Calculated properties

BiRuO₄ in C2/c by r²SCAN -> magnetization M 0.00 Bohr magnetons per atom